Simulation summary

Compound & Symmetry & Case & Method & Result \\
\hline
As$_2$S$_3$ & R3c & temperature: 600, bands: hse06, doping: 21 & Boltzmann transport with scattering in proportion to the density of states (r²SCAN's bands fitted to HSE06's, with spin-orbit coupling) & Seebeck coefficient with 10²¹ electrons per cm³ at 600 K, with scattering in proportion to the density of states -114 μV/K \\
CoGeTe & Pbca & temperature: 600, doping: 21 & scattering in proportion to the density of states in r²SCAN with spin-orbit coupling & Seebeck coefficient with 10²¹ electrons per cm³ at 600 K, with scattering in proportion to the density of states -33 μV/K; Seebeck coefficient with 10²¹ holes per cm³ at 600 K, with scattering in proportion to the density of states 22 μV/K \\